La2NiLiSn4 (Amm2) by PBEsol -> density of states within about 0.2 eV of the Fermi energy 0.360 states/eV per atom
tetragonal CsIn₂P (I4₁/amd, No. 141) by PBEsol -> mean atomic volume 45.2 Å³ per atom
tetragonal Pb₃MgS₄ (P4/mmm, No. 123), ε_biax = +1% in the (001) plane by optB86b-vdW -> conduction-band effective mass 0.16 m₀
tetragonal CrMoMn₂Rh₁₂ (I4/mmm, No. 139) by PET-OMat-S (machine-learned potential) -> E_form -0.17 eV atom⁻¹
ilmenite CdSnO3 (R-3), +2.4% uniaxial strain along [1-100] by PBEsol -> theoretical minimum direct band gap 1.097 eV; vs measured: unstrained CdSnO3 (ilmenite, R-3): band gap = 3.07 eV
cubic ZnTe (F-43m, No. 216), +1.12% shear deformation between [110] and [001] by MACE-MPA-0 (machine-learned potential) -> energy relative to the unstrained structure 0.337 meV/atom, shearing stress 0.320 GPa
monoclinic Mo₂ReSSe₅ (Cm, No. 8), at 4 gigapascals by OFR2 -> density of states within about 0.2 eV of the Fermi energy 0.451 states/eV per atom
HfTi2SnS8 (P3m1), at 2 GPa by r²SCAN+D3(BJ) -> mean atomic volume 20.1 Å³ per atom
hexagonal ordered CaZnGe₀.₅Sn₀.₅ (P-6m2, No. 187) by PET-OMat-S (machine-learned potential) -> bulk modulus 45 GPa
rhombohedral ordered Sn₀.₅Si₃.₅Ge₃C (R3m, No. 160) by HSE06 (remark: doubtful: it includes the strain energy of another functional's geometry) -> E_form 0.26 eV atom⁻¹
LuInOSe2 (Aem2), on the lattice of LaInOSe2 by r²SCAN+SOC -> theoretical minimum direct band gap 1.073 eV
rhombohedral NaRhF₆ (R-3, No. 148), ε_biax = +0.5% in the (0001) plane by PBEsol (remark: doubtful: the cell may not be fully relaxed) -> mean atomic volume 14.8 Å³ per atom
monoclinic ordered Ba₀.₅Sr₀.₅Tl₂S₂ (P2/m, No. 10) by N12 -> orientationally averaged effective hole mass (harmonic average) 0.394 m₀
Ca3W2N6 (I4/mmm), +1% biaxial strain in the (001) plane by PET-OMat-S (machine-learned potential) -> energy relative to the unstrained structure 1.619 meV/atom, ⟨σ∥⟩ (tension positive) 2.726 GPa
rhombohedral Ge₃Sc₂Se₃Te₃ (R3m, No. 160), at 2 gigapascals by rev-vdW-DF2 -> density of states within about 0.4 eV of the Fermi energy 0.254 states/eV per atom
Pd3Si4 (R-3m), +2.4% biaxial strain in the (0001) plane by r2SCAN -> mean atomic volume 16.2 Å³ per atom
monoclinic MnFe₃PtNi₃ (Cm, No. 8) by MACE-MPA-0 (machine-learned potential) (remark: not the ground state) -> E_form -0.04 eV atom⁻¹
orthorhombic BTe (Fmm2, No. 42), +2.25% shear deformation between [010] and [100] by HSE06 (remark: doubtful) -> conduction-band effective mass 0.36 m₀
monoclinic La₂Nb₂O₇ (C2/m, No. 12) by MACE-MPA-0 (machine-learned potential) -> frequency of the lowest Γ-point optical mode (negative values denote imaginary frequencies) 65.68 cm-1
Sr2MgAl7 (P-4m2) by r2SCAN -> mean atomic volume 22.8 Å³ per atom
rhombohedral CdO (R3m, No. 160) by AK13 -> 50th-percentile optical transition energy 5.881 eV
tetragonal SrMg₂AlGe (I4mm, No. 107) by r2SCAN -> mean atomic volume 24.3 Å³ per atom
orthorhombic C₆H₆ (Pbca, No. 61), (010) in-plane biaxial strain of +2.25%, no out-of-plane cell relaxation by rVV10 (remark: doubtful: the cell isn't fully relaxed) -> conduction-band effective mass 1.80 m₀
L12 FePt₃ (Pm-3m, No. 221), +1.6% uniaxial deformation along [111], cell otherwise fixed by MACE-MPA-0 (machine-learned potential) (remark: not the ground state) -> energy relative to the unstrained structure 4.618 meV/atom, σ_uniaxial (tensile > 0) 6.014 GPa
rhombohedral MgTi₂C (R3m, No. 160) by WC -> density of states within about 0.2 eV of the Fermi energy 0.714 states/eV per atom, average electron speed at the Fermi level 2.618 10⁵ m/s
tetragonal Ba₂SrHf₃O₉ (P4/mmm, No. 123) by SevenNet-0 (machine-learned potential) -> mean atomic volume 14.6 Å³ per atom
cubic Rb₂CsYF₆ (Fm-3m, No. 225) by SevenNet-0 (machine-learned potential) -> E_form -3.23 eV atom⁻¹
tetragonal Co₃Rh₅ (P4/mmm, No. 123) by r²SCAN+rVV10 (remark: doubtful: it includes the strain energy of another functional's geometry) -> E_form 0.05 eV atom⁻¹
Cr2OSBr2 (Pmmn), at 1 GPa by r²SCAN+rVV10 -> magnetic moment 1.00 μB/atom
NbW3SSe7 (P3m1), at 4.5 GPa by HSE12s -> theoretical bandgap energy 0.00 eV
tetragonal ZrIr₈ (I4/mmm, No. 139) by PBEsol+SOC -> density of states within about 0.2 eV of the Fermi energy 1.090 states/eV per atom
SmNiRuGe2 (I-4m2) by PBEsol+U -> magnetic moment 1.21 μB/atom